Calculated properties

zinc oxide(10-10) surface, 5.6 Å film by DFT-PBEsol -> electron affinity χ 4.60 eV; vs measured: electron affinity 4.6 eV (single crystal, (10-10) face, sputtered and annealed, extrapolated to time zero after annealing, ARUPS)